Calculated properties

1. GdMg2Au [Cmcm], (001) surface plane: r²SCAN vacuum work function 3.30 eV
2. ZnGa [Cmcm]: r²SCAN modulus of elasticity in shear 26 GPa, elastic modulus 69 GPa
3. SbS2 [C2/m], Ge-on-Sb substitution (Ge_Sb): the study of a defect (r²SCAN+rVV10, against HSE06's band edges) defect formation energy (DFE) with EF at the center of the band gap, under defect-favoring growth conditions 0.52 eV
4. CaPrCrO4 [Cmc2_1]: HSE06 (remark: 4f levels left out) computed electronic band gap 4.13 eV
5. Pt3Te8 [R-3]: r²SCAN+rVV10, harmonic minimum optical phonon frequency at q = 0 (r2SCAN, imaginary given as negative) 52 cm^-1, highest q = 0 phonon frequency from the analytic part of the r2SCAN dynamical matrix 164 cm^-1, softest cell-doubling zone-boundary phonon in r2SCAN (imaginary frequencies given as negative) 37 cm^-1, wavenumber of the largest imaginary mode at the r²SCAN level (written as negative, 0 if absent) 0 cm^-1, highest frequency in the r²SCAN phonon dispersion 164 cm^-1, average phonon frequency ⟨ω⟩ calculated with r2SCAN 105 cm^-1
6. Mg2Ge3O8 [C2/m]: HSE06 (remark: or more) minimum same-k energy spacing from the lowest conduction band to the next near the conduction band minimum in HSE06 3 eV
7. Ba7YW8O32 [C2]: B3LYP (remark: the magnetic order is undecided) net magnetic moment μ 0.02 Bohr magnetons per atom
8. Cu2CdSnSeS3 [Cm]: HSE06 computed smallest direct gap 1.00 eV, computed energy gap including spin-orbit interaction 0.98 eV
9. Ca2Pd6Sb [C2/m]: r²SCAN modulus of elasticity in shear 30 GPa, elastic modulus 81 GPa
10. Ca8BiTa11O38 [P2]: r²SCANh computed energy gap including spin-orbit interaction 3.63 eV, mass density 6.52 g/cm^3, energy above the convex hull of competing phases 124 meV atom⁻¹
11. LiAlTe2 [I-42d]: DD-r²SCANH with spin-orbit coupling computed electronic band gap 3.35 eV
12. MgCdTe2 [P-4m2]: r²SCAN+rVV10 modulus of elasticity in shear 13 GPa, elastic modulus 36 GPa
13. GaCrTeO6 [P42nm]: r²SCAN+rVV10 site magnetic moment (max.) 2.39 μB, saturation magnetization 0.00 T, min(E_non-FM) − EFM -2 meV per magnetic atom
14. C14 Laves phase UNi2, (11-20) surface plane: r²SCAN vacuum work function 3.71 eV
15. MnP-type ZrTe: r²SCAN modulus of elasticity in shear 50 GPa, elastic modulus 126 GPa
16. HfNiBi [Pmma], (001) surface plane: the study of adsorption in HSE06+D4 (starting from r²SCAN's structures) HSE06+D4 adsorption energy of hydrogen 0.40 eV, ΔE_ads(CO) at the HSE06-D4 level -0.12 eV, E_ads(H) − E_ads(CO) (HSE06+D4) 0.52 eV